a-InGaO (In:Ga = 1:2), Ga atom (bonded to 5 O; 3.41 Å from the defect) at an O vacancy with two H 3.5 and 4.1 Å away (charge 0; as two H on metals; the missing O was bonded to 1 In and 2 Ga; the metals nearest to the vacant site are Ga at 2.0 Å, In at 2.0 Å, Ga at 2.3 Å, In at 3.0 Å and In at 3.5 Å); r²SCAN (remark: not checked against measurements; a learned potential made the glass; with the core hole its sign may differ); initial-state Ga 1s binding-energy shift (relative to its element's mean in the defect-free film) 0.07 eV; initial-state Ga 1s binding-energy shift (relative to the same atom without the defect) -0.02 eV
amorphous Ga2O3, Ga atom (bonded to 5 O; 2.92 Å from the defect) at interstitial H (charge +1; as a hydroxyl; nearest metals Ga at 2.3 Å, Ga at 2.6 Å, Ga at 2.7 Å, Ga at 2.7 Å and Ga at 2.9 Å); r²SCAN (remark: not checked against measurements; a learned potential made the glass; without the cell's charged background, about 0.2 eV higher per unit of positive charge; with the core hole its sign may differ); initial-state Ga 1s binding-energy shift (relative to its element's mean in the defect-free film) -0.36 eV; initial-state Ga 1s binding-energy shift (relative to the same atom without the defect) 0.12 eV